Calculated properties

According to r2SCAN, SrRuIrP₂ (I4̄m2) has a reflectance dip wavelength of 470 nm and a R at the reflectance dip of 35 %.